DFT results

DFT-PBE gives alpha-GeTe (11-20) (R3m, #160) (d_slab = 6.3 Å) an electron affinity of 4.3 eV. Experimentally, GeTe (R3m) has an electron affinity of 4.2 eV (2e+20 carriers per cm³, from Al-Al2O3-GeTe junction, tunnelling).
DFT-PBE gives monoclinic HfO2 (001) (d_slab = 13.1 Å) an electron affinity of 3.2 eV. When HfO2 (phase not stated) is measured, the electron affinity is 2.5 eV.
DFT-PBEsol predicts that ordered Mg0.5Zn0.5O (11-20) (R3m, #160) (d_slab = 9.7 Å) has an electron affinity of 3.7 eV.
DFT (LDA) predicts that zircon-type HfSiO4 (110) (d_slab = 9.2 Å) has an electron affinity of 3.7 eV.
DFT-PBEsol gives Si2C (100) (Imm2, #44) (d_slab = 9.7 Å) an electron affinity of 4.8 eV.
PBE0@PBE gives a 2D form of LiSbSe2 an electron affinity of 4.2 eV.
DFT-PBE predicts that the (010) surface of La4S5O (Cm) (6.4 Å film) has an electron affinity of 2.5 eV.
DFT-PBEsol predicts that a 2D form of GeSb2Te4 has an electron affinity of 4.1 eV.
rev-vdW-DF2 predicts that a 2D form of Sn5GeS3Se3 (remark: doubtful) has an electron affinity of 3.5 eV.
DFT-PBE gives the (100) surface of Ga2PAs (C2/m) (13.1 Å film) an electron affinity of 4.4 eV.
DFT-HSE06 predicts that the (11-20) surface of Al4P2AsSb (R3m) (4.1 Å film) has an electron affinity of 3.5 eV.
DFT-PBE predicts that the (11-20) surface of SnGe2SeTe2 (P3m1) (4.1 Å film) has an electron affinity of 3.9 eV.